| crystal | space group | case | theory | remark | result |
|---|---|---|---|---|---|
| porous organosilicate glass (SiCOH) with a CH3:Si ratio of 2:3 (Si27C18O45H54 model) | - | reaction Si-CH3 + H2O → Si-OH + CH4 of one molecule with one Si-CH3 bond, attack on Si bonded to 3 O and 1 C, cleaving one typical 1.84 Å bond to C that carries 3 H and 1 Si, at 111°, 111° and 111° to that bond | rev-vdW-DF2 on r2SCAN+rVV10 geometries | not checked against measurements; the glass is a bond-switching model | energy of the molecule beside the bond before it reacts (relative to the free gas and the empty glass) -0.40 eV |
| gas-phase reaction PCl2(OMe) → PCl2 + OMe | - | - | PBE0-D3(BJ) | - | P-O distance to the leaving ligand in the reactant 1.591 Å; total Wiberg-Mayer bond order to the leaving ligand 0.93; relaxed force constant of the bond that breaks 488 N/m; Bader charge on the leaving ligand in the reactant -0.74 e; electronic dissociation energy to unrelaxed fragments 370 kJ/mol |
| pristine (0001) facet of α-phase Al2O3 | - | C atom (bonded to H, 2 C and Co; one of 5 alike) of intact adsorbed CoCp(CO)2, coverage = 0.73/nm2 | HSE06 ΔSCF on r2SCAN+rVV10 geometries | its lab check passed, but had no case like this | core-level C 1s binding energy (from the vacuum level of the adsorbate-free surface, calibrated to one measured line) 290.88 eV |
| amorphous ternary oxide containing indium and zinc in a mole ratio of 2 to 1 | - | In atom (neighbours O at 2.11, 2.12, 2.16, 2.19, 2.19 and 2.32 Å; nearest metal Zn at 2.97 Å; 3.42 Å from the defect) at interstitial H (charge 0; as H on metal; nearest metals Zn at 1.7 Å, In at 2.1 Å, Zn at 3.0 Å, Zn at 3.3 Å and In at 3.4 Å) | DFT-r2SCAN | a learned potential made the glass; the structure isn't a minimum in HSE06; this method's Ga and In couplings were 30 to 70% too small in two measured radicals; the isotropic part lacks core polarization; this form is never the stable one in HSE06 | isotropic ¹¹⁵In hyperfine coupling -35.4 MHz; principal ¹¹⁵In hyperfine value (smallest in size) -35.3 MHz; principal ¹¹⁵In hyperfine value (middle in size) -35.4 MHz; principal ¹¹⁵In hyperfine value (largest in size) -35.6 MHz |
| NH2 adsorbed on Mo(110) with a precoverage of 1.7 (CH3)3CN nm⁻² | - | surface cell area 1.75 nm² | rev-vdW-DF2 | - | shortest bond from adsorbate N to surface Mo 2.17 Å; N-H bond length within the adsorbate 1.02 Å |
| cubic Si | Fd-3m | Na occupying an interstitial site at a (111) extrinsic fault, defect charge +1, most favorable bulk site taken as zero | r2SCAN (VASP) | not checked against measurements | site energy (0.4 Å from the fault's middle, beside 4 Si) -0.021 eV; site energy (3.1 Å from the fault's middle, beside 6 Si) -0.724 eV; site energy (5.9 Å from the fault's middle, beside 4 Si) -0.012 eV |
| splitting of surface-bound C6H6 into surface-bound cyclo[CCHCHCHCHCH] and one H adatom on the (10-11) face of ruthenium | - | - | rev-vdW-DF2 | not checked against measurements | reaction energy (each species adsorbed separately) -0.06 eV |
| alpha-quartz SiO2 | P3221 | O–P defect pair (O_i–P_Si), charge 0, spin 1/2, about C2 symmetry, nucleus: Si with 4 O at 1.61 to 1.62 Å, 3.26 Å from the atom with the most spin, mean of 2 alike | PBEsol on HSE06 geometries | the isotropic part lacks core polarization | isotropic ²⁹Si hyperfine coupling a -0.01 MHz; axial ²⁹Si hyperfine coupling b (A∥ = a + 2b) -0.33 MHz |